DFT results

Task: estimate the ωB97M-V/SMD//B3LYP-D4 with no outer waters result for [Ga(C7H5O2)(H2O)5]2+ (solvent: water) (octahedral, singlet, ligand bound by 1 carboxyl O; ligand, in any protonation state: benzoate).
Answer: Ga-O(carboxyl) bond order (Wiberg) 0.49, lowest Ga–OH2 Wiberg bond index 0.38 and WBI_max(Ga–OH₂) 0.42

Task: estimate the ωB97M-V/SMD//B3LYP-D4 with no outer waters result for [Ga(C3H5O3)(H2O)4]2+ (solvent: water) (octahedral, singlet, ligand bound by 1 alcohol OH and 1 carboxyl O, protonated at coordinated alcohol O; ligand, in any protonation state: L-lactate).
Answer: Ga-O(carboxyl) bond order (Wiberg) 0.50, Wiberg bond order from Ga to the ligand's alcohol OH 0.37, lowest Ga–OH2 Wiberg bond index 0.38 and WBI_max(Ga–OH₂) 0.40

Q: What does ωB97M-V/SMD//B3LYP-D4 with no outer waters give for the aqueous [Ga(C2H4NO2)(OH)(H2O)3]⁺ ion (octahedral, singlet, ligand bound by 1 amine N and 1 carboxyl O; ligand, in any protonation state: glycinate)?
A: The Ga-O(carboxyl) bond order (Wiberg) is 0.45, the Ga-N(amine) bond order (Wiberg) is 0.41, the Ga-OH bond order (Wiberg) is 0.67, the lowest Ga–OH2 Wiberg bond index is 0.32 and the WBI_max(Ga–OH₂) is 0.34.

Q: What does ωB97M-V/SMD//B3LYP-D4 with no outer waters give for [Ga(C3H7NO2)(OH)(H2O)4]2+ (solvent: water) (octahedral, singlet, ligand bound by 1 carboxyl O, protonated at amine N; ligand, in any protonation state: β-alaninate)?
A: The Ga-O(carboxyl) bond order (Wiberg) is 0.45, the Ga-OH bond order (Wiberg) is 0.61, the lowest Ga–OH2 Wiberg bond index is 0.36 and the WBI_max(Ga–OH₂) is 0.38.